DFT results

Crystal, Symmetry, Case, measured, Theory, Remark, Result
Cu2Pd3Te4, P-3m1, -, -, r2SCAN+rVV10, -, cell volume per atom 20.7 Å3/atom
NbNiAs, "Pnma, orthorhombic", "(101) facet, without spin polarization", -, GGA-PBEsol, -, WF 4.75 eV
Ge2SiO6, "I-42d, tetragonal", -, -, HSE06 hybrid DFT, -, calculated direct band gap 6.39 eV; volumetric mass density 3.11 g/cc; energy above the lowest-energy combination of other phases 16 meV/atom
LaTiN2, "P4/nmm, tetragonal", (001) facet, -, r2SCAN meta-GGA, -, specific surface energy 1.36 J/m2
antiperovskite Sc3PbB, -, -, -, r2SCAN meta-GGA, -, E_form -0.63 eV per atom
VCrCo2Si2, "Pmc2_1, orthorhombic", -, -, r2SCAN meta-GGA, -, magnetic moment 0.00 μB per atom
Ba4FeNbO8, P21/c, (100) surface, -, r2SCAN+U, -, valence band maximum below the vacuum level 2.90 eV
Ba5GeN2, "I4/mmm, tetragonal", -, -, r2SCAN meta-GGA, -, E_form -0.39 eV per atom
ScAlTiO5, Pnma, -, -, "PET-MAD, harmonic, on a structure that the potential relaxed and DFT didn't", -, "lowest Γ-point optical phonon frequency from a machine-learned potential (negative if imaginary) 67 cm^-1; ML-potential frequency of the top Gamma-point phonon excluding the LO shift 898 cm^-1; lowest phonon frequency at cell-doubling wavevectors from a machine-learning potential (negative if imaginary) 46 cm^-1; frequency of the most unstable phonon mode with a machine-learned interatomic potential (negative, or 0 if all modes are stable) 0 cm^-1; maximum phonon frequency (machine-learning potential) 928 cm^-1; mean phonon frequency ⟨ω⟩ (MLIP) 413 cm^-1"
ThTe2, P4212, -, -, r2SCAN+rVV10, -, magnetic moment 0.00 μB per atom
YInW2N6, Pbca, -, -, r2SCAN meta-GGA, -, volumetric mass density 7.56 g/cc; energy above the lowest-energy combination of other phases 45 meV/atom; cohesive energy 5.85 eV per atom
Fe2Rh3Si, "P4/nmm, tetragonal", -, -, r2SCAN meta-GGA, -, shear elastic modulus 90 GPa; elastic modulus (E) 237 GPa
BiOsO4, "P-1, triclinic", -, -, r2SCAN meta-GGA, -, compression modulus 140 GPa
CaC2 (calcium carbide), "P2/m, monoclinic", -, "CaC2 (tetragonal, I4/mmm): density = 2.2 g/cm³", r2SCAN meta-GGA, -, volumetric mass density 2.12 g/cc; energy above the lowest-energy combination of other phases 189 meV/atom; cohesive energy 5.81 eV per atom
Ti2NbTc, "Fm-3m, cubic", -, -, r2SCAN meta-GGA, -, volumetric mass density 7.43 g/cc; energy above the lowest-energy combination of other phases 161 meV/atom; cohesive energy 5.66 eV per atom; density of states at the Fermi level 1.41 per eV per atom
MnFeO2(OH), "Pnma, orthorhombic", -, -, r2SCAN+U+rVV10, -, magnetic moment 0.00 μB per atom
Na2AgSiO4, "P4/nmm, tetragonal", -, -, r2SCAN meta-GGA, -, cell volume per atom 14.3 Å3/atom
CrRh3O6, "R-3m, rhombohedral", -, -, r2SCAN+U, -, site magnetic moment (max.) 2.47 Bohr magnetons; magnetic polarization J 0.00 T; energy by which FM order is favored over the best competing order -9 meV per magnetic atom
PmScSiO5, "P2_12_12_1, orthorhombic", -, -, r2SCAN meta-GGA, -, volumetric mass density 5.04 g/cc; energy above the lowest-energy combination of other phases 46 meV/atom
MnZrO4, "I4_1md, tetragonal", -, -, r2SCAN meta-GGA, -, cell volume per atom 11.0 Å3/atom
ZnAl2Si2, "Pmm2, orthorhombic", -, -, r2SCAN meta-GGA, -, E_form 0.03 eV per atom
Y4Co3MnO14, R-3m, -, -, r2SCAN+U, with a gain too small to trust, turn angle per unit length of the magnetic spiral 227 ° per nm; spin-spiral wavelength λ 16 angstrom; deviation from collinearity of the nearest mutually rotated spins in the spin spiral 75 deg
YMo4N5, "Pbcm, orthorhombic", -, -, r2SCAN meta-GGA, -, volumetric mass density 7.01 g/cc; energy above the lowest-energy combination of other phases 206 meV/atom; cohesive energy 5.70 eV per atom; density of states at the Fermi level 0.21 per eV per atom
V5O6, R-3, -, -, r2SCAN+U, -, calculated direct band gap 0.28 eV
RbAgSnBi2, "P-3m1, trigonal", -, -, r2SCAN meta-GGA, -, cell volume per atom 35.5 Å3/atom
NiIrCl5, C2/m, -, -, r2SCAN+U+rVV10, -, site magnetic moment (max.) 1.66 Bohr magnetons; magnetic polarization J 0.00 T; energy by which FM order is favored over the best competing order -4.3 meV per magnetic atom
K4CdSbAs, R3m, (11-20) surface, -, r2SCAN meta-GGA, -, specific surface energy 0.29 J/m2
LiSm2YTe5, Cmc21, -, -, r2SCAN+rVV10, -, cell volume per atom 31.1 Å3/atom
Ca3NbO5, "P2_1/c, monoclinic", -, -, r2SCAN meta-GGA, -, site magnetic moment (max.) 0.40 Bohr magnetons; magnetic polarization J 0.10 T
rock-salt strontium telluride, -, -, "density = 4.83 g/cm³ (rock-salt), cohesive energy = 165 kcal/mol", r2SCAN meta-GGA, -, volumetric mass density 4.74 g/cc; energy above the lowest-energy combination of other phases -338 meV/atom; cohesive energy 4.07 eV per atom
LiCuTe, F-43m, (111) surface, -, r2SCAN+rVV10, -, specific surface energy 0.37 J/m2
Mn3SiO8, "C2/m, monoclinic", -, -, r2SCAN meta-GGA, -, volumetric mass density 5.03 g/cc; energy above the lowest-energy combination of other phases 47 meV/atom; cohesive energy 5.30 eV per atom